First-principles data

| crystal | space group | system | functional | remark | substitutional energy [eV] |
|---|---|---|---|---|---|
| monoclinic Zn₆S₃Se₂Te | Cm, no. 8 | substitutional antimony impurity at the sulfur site (Sb_S) (site 2 of 3), 1-in-9 replacement | MACE-MPA-0+D3(BJ) (machine-learned potential) | - | 2.4 |
| BiTe2Br4 | P-1 | I substituting for Te (site 2 of 2), 1 in 8 | DFT (LDA) | doubtful: it includes the strain energy of another functional's geometry | -0.2 |
| monoclinic Ba₂ZnO₃ | C2/c, no. 15 | substitutional platinum impurity at the zinc site (Pt_Zn), 1-in-4 replacement | MACE-MPA-0+D3(BJ) (machine-learned potential) | - | 3.1 |
| NbS₂H | - | substitutional selenium impurity at the sulfur site (Se_S) in a sheet, 1-in-18 replacement | PET-OMat-S (machine-learned potential) | - | 0.1 |
| rhombohedral La₈PtAs₃Te₄ | R3̄m, no. 166 | substitutional sulfur impurity at the tellurium site (S_Te) (site 1 of 2), 1-in-8 replacement | hybrid DFT (HSE06) | - | -0.5 |
| YAg2Al2 | Cmme | In substituting for Al (5-fold site), 1 in 12 | DFT (PBEsol) | - | 0.4 |
| Zr5TiN6 | C2/m | Hf substituting for Zr (site 1 of 3), 1 in 15 | PET-OMat-S (machine-learned potential) | - | -0.1 |
| triclinic Sc₆SbAs₃S₂ | P1̄, no. 2 | substitutional yttrium impurity at the scandium site (Y_Sc) (next to 3 As, 2 S and 1 Sb), 1-in-18 replacement | hybrid DFT (HSE06) | - | -0.3 |
| tetragonal MgLa₂Al₇ | P4̄m2, no. 115 | substitutional silicon impurity at the aluminum site (Si_Al) (site 2 of 5), 1-in-28 replacement | MS1 | doubtful: it includes the strain energy of another functional's geometry | 0.6 |
| SrYBS4 | No. 11 | Zn substitutional on B, 1 in 4 | PET-OMAD-S (machine-learned potential) | - | 0.4 |
| tetragonal FeCoHfSi₂ | I4̄m2, no. 119 | substitutional gallium impurity at the cobalt site (Ga_Co), 1-in-5 replacement | DFT (r2SCAN) | - | 2.0 |
| tetragonal Nb₃Au₂ | I4/mmm, no. 139 | substitutional bismuth impurity at the niobium site (Bi_Nb) (next to 5 Au and 9 Nb), 1-in-15 replacement | DFT (PBEsol) | - | 1.5 |